First-principles data

According to r²SCAN+rVV10, InMe3 adsorbed on bare TiC(100) (coverage 0.82 per nm², intact) (remark: at best metastable, as a reacted form is lower in r2SCAN+rVV10) has a length of the shortest adsorbate-to-surface In-C bond of 2.37 Å and a largest change in In-C bond length on adsorption of 0.046 Å.